Simulation summary

| Formula | Space group | Case | Theory | Remark | Result |
|---|---|---|---|---|---|
| RbSH·H2O | Cmc21 | - | r2SCAN+rVV10 | - | formation energy per atom -0.98 eV atom⁻¹ |
| wurtzite AlN | P63mc | C on N's site next to a vacancy of N | DFT-HSE06 | at or just beyond a band edge in HSE06 | ε(-2/-3) − E_v 5.87 eV; E_c − ε(-2/-3) -0.27 eV |
| Sc2TeSe2 | Immm | interstitial Se, in the growth that favours it most | r2SCAN+rVV10 with HSE06 band edges | further charges may be stable | defect formation energy at the valence band maximum (q = 0) 1.26 eV; defect formation energy at the valence band maximum (q = -1) 2.42 eV; defect formation energy at the valence band maximum (q = -2) 3.66 eV |
| (001)-oriented beta-Zr2O(PO4)2 surface | - | O-terminated, with P beneath | DFT-r2SCAN | - | energy of occupied surface states above the valence band maximum 1.10 eV; isotropic surface stress f (tensile positive) 1.8 N/m |
| (001)-oriented LuNiO3 surface | P21/c | terminated by half a plane of O, with LuO beneath, from the bulk band edges | DFT-r2SCAN | - | ionisation energy 5.87 eV |
| CaB4S7 | Pmn21 | nitrogen-for-sulfur substitution, Wyckoff site 4b, x = 0.24, y = 0.84, z = 0.51 | r2SCAN with HSE06 band edges | further charges may be stable | zero-phonon line for electron capture in charge state 0 3.19 eV; reorganization energy for electron capture by the q = 0 defect 0.39 eV; mean phonon energy of the q → q − 1 electron-capture transition with q = 0 51 meV; lower limit on the Huang–Rhys factor for electron capture by a center of charge 0 7.6; classical electron capture barrier for charge state 0 5.02 eV; luminescence band maximum for radiative capture of an electron by the defect with charge 0 2.80 eV |
| (001)-oriented Nb2SiSe4 surface | P21/c | terminated by 2 Se, with Nb2Si beneath, from the bulk band edges | r2SCAN+rVV10 | - | electron affinity χ 4.54 eV |
| wurtzite-derived CdGeN2 | - | praseodymium-for-cadmium substitution | r2SCAN with HSE06 band edges | 4f levels left out | ε(+1/0) − E_v 2.25 eV; E_c − ε(+1/0) 0.02 eV |
| MgZn3Se4 | I-42m | selenium-on-zinc antisite, 2b (0 0 0.5), allowed μ_i giving the lowest defect E_form | r2SCAN with HSE06 band edges | - | defect formation energy with E_F halfway between the VBM and CBM 1.77 eV |
| (001)-oriented La3AlCrS7 surface | P21 | S-terminated, with S and La beneath, from the bulk band edges | DFT-HSE06 | - | ionisation energy 5.40 eV |
| (10-1)-oriented Na2Pr4O2Cl9 surface | P21/m | terminated by 2 Cl, with Cl beneath | DFT-r2SCAN | - | displacement of surface chlorine atoms away from the middle of the slab -0.14 angstrom |
| Ag3BiO3 | I41 | vacancy on the silver sublattice, Wyckoff site 8b, x = 0.03, y = 0.59, z = 0.12 | r2SCAN with HSE06 band edges | further charges may be stable | ε(0/-1) − E_v 0.25 eV; E_c − ε(0/-1) 2.37 eV |